First-principles data

We ran LAK + Landauer transport on the symmetric Σ13(510)[001] tilt boundary in an fcc gold bicrystal (remark: the same calculation in r2SCAN missed its lab check) and found that its area-normalized resistance is 0.152 fΩ m², its mean electron reflectance is 11.8 % and its Landauer conductance per unit area is 0.7757 ×10¹⁵ S/m².

We ran transition-state theory on PBEsol on a lone Au adatom at a square-microfaceted A step on Zr(0001) (remark: the same calculation in r2SCAN+rVV10 missed its lab check on barriers; only a scale, as the barrier is under 3 kT) and found that its per-path rate constant for adatom hopping on the terrace at 400 °C is 8.6e+10 s⁻¹.

We ran rev-vdW-DF2 on r2SCAN+rVV10 geometries on the reaction Si-O + CH3OH → Si-OCH3 + H-O of one molecule with one Si-O bond in Si30C10O55H30 model of organosilicate glass (SiCOH) with a methyl-to-silicon ratio of 1:3 (a single typical 1.62 Å bond between the attacked Si (bound to 4 O) and the leaving O (bound to 2 Si, bond angle 136°)) (remark: the same calculation in r2SCAN+rVV10 missed its lab check on reaction energies; the glass is a bond-switching model) and found that its ΔE_rxn (vs. free molecule + empty glass, negative = favourable) is 0.68 eV.

We ran r2SCAN with semicore states on an O atom (bonded to 3 In and 1 Ga at 1.90 to 2.46 Å) in a-InGaZnO (In:Ga:Zn = 10:1:1) (quenched structure 7, no defects) (remark: such values missed their lab check; a learned potential made the glass) and found that its ¹⁷O C_Q is 3.14 MHz.

When interstitial F paired with Ti replacing Si in 4H-SiC (4H, Q = +1, close to C_3v symmetry) is calculated with PBEsol at r2SCAN's lattice, the F–C bond length at the defect is 1.440 Å.

We ran LC-ωPBE-D3(BJ)/SMD//B3LYP-D4 on the aqueous cleavage of the Sc-N bond of ScCl2(H2O)-NHSc(OH)2(H2O) (a cluster model of ScN) by H2O2 (keeping its O-O bond) (3 further explicit waters, etchant at 1 mol/L, a path on which the metal first binds the new group) (remark: this method missed its lab check; includes the metal's uptake of water; the metal may hold too few waters; forms with a further bridge, which can be much lower, were left out) and found that its free energy of the pre-reaction complex with respect to the isolated reactants at 25 °C is -80.8 kJ/mol, its activation free energy from the separated reactants to the first transition state (Sc–O bond formation) at 25 °C is -63.2 kJ/mol, its ΔG(INT1) at 25 °C relative to separated reactants (scissile bond intact, incoming non-water ligand coordinated to the metal) is -93.8 kJ/mol, its G_rel of intermediate 2 after coordination of a new non-water ligand to the metal and before bond cleavage (25 °C, reference: separated reactants) is -98.4 kJ/mol and its Gibbs free energy of the product complex relative to the separated reactants at 25 °C is -166.4 kJ/mol.

We ran optB88-vdW//rev-vdW-DF2 on the elementary step NH2* + * → NH* + H* on Ir(100) (remark: not checked against measurements) and found that its energy change of the surface reaction, each species adsorbed on its own is 0.24 eV.

We ran r2SCAN on HSE06 geometries on Fe replacing Ti in rutile TiO2 (P4_2/mnm) (charge -1, spin 5/2, about D2h symmetry, nucleus: O with 2 Ti at 1.90 to 1.92 Å and 1 Fe at 2.00 Å, 2.0 Å from the atom with the most spin, mean of 4 alike) (remark: in a test radical the isotropic part was over 25% off the all-electron value) and found that its isotropic ¹⁷O hyperfine constant A_iso is -12.2 MHz and its axial component of the ¹⁷O hyperfine tensor, (A∥ − A_iso)/2 is -2.17 MHz.

We ran PBEsol on HSE06 geometries on interstitial O (charge -2; 6.5 Å into the amorphous InGa3Zn2O8 from the interface; nearest its centre are O at 0.0 Å, Ga at 1.9 Å and Zn at 2.0 Å) in a stack of all-amorphous Al2O3-on-InGa3Zn2O8 stack (remark: atoms' shifts narrowly missed their lab check; one small model of the interface; includes a wider rearrangement of the stack; atoms move off their sites) and found that its initial-state contribution to the defect-induced Zn 2p binding-energy shift of an atom 3.3 Å from the defect's center is -0.38 eV, its initial-state contribution to the defect-induced Ga 2p binding-energy shift of an atom 3.3 Å from the defect's center is -0.46 eV, its defect-induced O 1s core-level binding energy shift (initial-state approximation, single atom at 3.4 Å from the defect centre, lower-valued of 2 groups there) is -0.53 eV and its defect-induced initial-state O 1s binding-energy shift for one atom 3.4 Å from the defect center (higher-valued of 2 site types at that distance) is -0.36 eV.

We ran RPBE-D3//r2SCAN+rVV10 on CoCp(CO)2 adsorbed on GaN(0001), with OH on three in four of the top Ga atoms and H2O on the rest (coverage 0.95 per nm², intact) (remark: not checked against measurements; the slab has an unscreened polarization field; the surface is metastable, as it has a lower form) and found that its adsorption energy E_ads (negative = exothermic) is -0.56 eV.

We ran r2SCAN on HSE06 geometries on N replacing O paired with Li replacing Mg in cubic MgO (Fm-3m) (charge +1, spin 1/2, about C1 symmetry, nucleus: O with 6 Mg at 2.09 to 2.16 Å, 2.77 Å from the atom with the most spin) (remark: this charge is never the stable one; in a test radical the isotropic part was over 25% off the all-electron value) and found that its isotropic ¹⁷O hyperfine constant A_iso is -3.43 MHz and its axial component of the ¹⁷O hyperfine tensor, (A∥ − A_iso)/2 is -3.95 MHz.

We ran r2SCAN+rVV10 on vacancy-compensated N-doped Hf0.5Zr0.5O2 in the antipolar Pbca phase (anion sites 3.12% N, O sites 1.56% vacant) (Hf16Zr16O61N2 SQS supercell, one configuration, matched to the polar phase's (001) plane at -2% biaxial strain, own lowest-energy orientation) (remark: not checked against measurements) and found that its calculated VBM–CBM gap (counting any defect levels) is 3.7 eV.

We ran harmonic transition-state theory on RPBE//rev-vdW-DF2 on the reaction MoO2(acac)2* → MoO2(acac)* + acac* on Mo(321) precovered with 7.8 O per nm² (1.67 nm² cell, acac: acetylacetonate) (remark: DFT didn't follow the whole path; may be too fast, as any rise to the separated fragments isn't counted) and found that its log10(k_1/s⁻¹), forward step, T = 200 °C is 0.4, its log10(k_1/s⁻¹), forward step, T = 300 °C is 2.6, its log10(k_1/s⁻¹), forward step, T = 400 °C is 4.1 and its decadic logarithm of the reactive sticking coefficient at 300 °C in the absence of blocking by the layer is -11.1.

When Pd migration by the vacancy mechanism in IrAl (Pm-3m) (on Al's site, paired with a vacancy of Al) is calculated with r²SCAN, the Bader charge of Pd in the lowest-energy configuration is -0.23 e, the μ(Pd) in the lowest-energy state is 0 μB, the ground-state relaxation volume is -4.0 Å³, the closest Pd-Ir contact in the lowest-energy structure is 2.67 Å and the closest Pd-Al contact in the lowest-energy structure is 2.91 Å.

When gaseous [AlH3]2 (name: aluminium trihydride dimer) is calculated with binary-encounter-Bethe (BEB) theory on G0W0 levels//ωB97X-D3(BJ) (remark: not checked against measurements), the position of the maximum in the electron ionisation cross-section is 56 eV.

When P21/c HfO2 with 12.5% of the cations replaced by Y, charge-balanced by O vacancies at 3.12% site concentration (Hf28Y4O62 SQS supercell, one configuration, matched to the polar phase's (001) plane at -2% biaxial strain, own lowest-energy orientation) is calculated with r²SCAN (remark: not checked against measurements), the calculated VBM–CBM gap (counting any defect levels) is 4.3 eV.

We ran r2SCAN ΔSCF on r2SCAN+rVV10 geometries on a C atom (in C2H5Zn; bonded to 3 H and C) of the adsorbed product of the step C-H* + ZnEt2 → C-ZnEt* + C2H6 on diamond(111), with one H on each top C atom (at a coverage of 1.14/nm²) (remark: its lab check passed, but had no case like this; the product may have lower forms) and found that its C 1s core ionization energy (relative to the vacuum level of the surface with no adsorbate, calibrated using one experimental peak) is 289.04 eV, its binding energy offset of the carbon 1s photoemission peak from the substrate's own peak is 0.84 eV, its C 1s BE shift from the substrate line (initial-state part only) is -0.51 eV and its C 1s core-level shift from the substrate line (final-state part only) is 1.35 eV.

When Mn replacing Zr in rhombohedral ordered PbZr0.5Ti0.5O3 (R3m) is calculated with r2SCAN with HSE06 band edges (remark: a further charge may be stable; this method missed its lab check), the lower end of the stable charge-state range is -2 e.

We ran LAK on r2SCAN geometries on an O atom (bonded to 1 In, 1 Ga and 2 Zn at 1.90 to 2.12 Å) in a-InGaZnO (In:Ga:Zn = 2:1:2) (quenched structure 6, no defects) (remark: such values missed their lab check; a learned potential made the glass) and found that its ¹⁷O C_Q is 2.05 MHz.

We ran PBEsol on Ir/Mg(0001) (single adatom) (remark: the same calculation in r2SCAN+rVV10 missed its lab check on barriers; the adatom is metastable, as it's lower once it enters or rearranges the surface) and found that its E_exch, barrier for swapping with a top-layer atom is 0.067 eV.

We ran DD-RSH-CAM on Ru replacing Al in monoclinic Al7BN8 (Cm) (atomically ordered alloy, substitution at the 4b Wyckoff site, 4 neighbouring N atoms, average site–N distance 1.90 Å) and found that its nearest-neighbour Ru–N distance, charge state +3 is 1.76 Å, its off-centre displacement of the Ru atom at charge +3 is 0.19 Å, its nearest-neighbour Ru–N distance, charge state +2 is 1.76 Å, its off-centre displacement of the Ru atom at charge +2 is 0.21 Å, its nearest-neighbour Ru–N distance, charge state +1 is 1.89 Å and its off-centre displacement of the Ru atom at charge +1 is 0.15 Å.

We ran LAK with a full core hole on r2SCAN geometries on an O atom (of a hydroxyl; neighbours Ga at 1.88 Å (which has 4 O), Ga at 1.89 Å (5 O); H at 1.043 Å; 1.04 Å from the defect) at interstitial H (charge +1; as a hydroxyl; nearest metals Ga at 2.3 Å, Ga at 2.6 Å, Ga at 2.8 Å, Ga at 2.8 Å and Ga at 2.8 Å) in a-InGaO (In:Ga = 1:5) (remark: such values missed their lab check; a learned potential made the glass) and found that its E_onset(with defect) − E_onset(without defect) for the same atom's O K-edge absorption is 2.08 eV and its change in oxygen K-edge X-ray absorption centroid energy from that of the same atom without the defect is 1.17 eV.

We ran one-shot HSE06 on r2SCAN+rVV10 orbitals and geometries on a (100)-cut slab of θ-Al2O3 (C2/m) with 6 cationic layers and vacuum on both sides (1 units of 2 N in place of 3 O on every face per 33 Å² cell, 2×1, Miller indices referred to a 11.8 × 2.9 × 5.6 Å cell) (remark: not checked against measurements; the k-mesh can miss a band edge) and found that its electron affinity from the bulk CBM, averaged over both surfaces is 3.02 eV.

We ran r2SCAN + one-dimensional multiphonon theory with HSE06 coupling on Ir replacing Ti in antiferrodistortive SrTiO3 (spin-polarized, total moment 2 μB at charge state +1 and 1 μB at charge state 0) (remark: the carrier changes its orbital on the way; depends on the cell's size; may include a distortion of the host itself; from an extrapolated curve; depends on where the coupling is taken; such values missed their lab check badly, and real capture can be far faster) and found that its hole capture cross section by direct multiphonon emission at 300 K for the defect in charge state 0 is 5e-17 cm².